NiSi (Pnma), Br trapped at a vacancy of Ni by RPBE on rescaled r²SCAN geometries (remark: not checked against measurements; the small cell strains the interstitial, raising its energy) -> log10 of the vacancy-to-host-atom ratio at which half of the bromine is trapped at 100 °C -24.2, log10 of the vacancy-to-host-atom ratio at which half of the bromine is trapped at 400 °C -13.6, log10 of the vacancy-to-host-atom ratio at which half of the bromine is trapped at 800 °C -8.7